First-principles data

LAK on r2SCAN geometries predicts that an O atom (of a hydroxyl; neighbours Zn at 2.03 Å (which has 4 O), Zn at 2.05 Å (4 O), In at 2.47 Å (6 O); H at 0.968 Å; 0.97 Å from the defect) at interstitial H (charge +1; as a hydroxyl; nearest metals Zn at 2.5 Å, Zn at 2.5 Å, In at 2.8 Å, Zn at 3.4 Å and In at 3.5 Å) in amorphous InGaZnO4 of low density (5.53 g/cm³) (remark: such values missed their lab check; a learned potential made the glass) has a ¹⁷O NMR quadrupolar coupling parameter C_Q of -7.05 MHz and an EFG asymmetry parameter η of 0.29.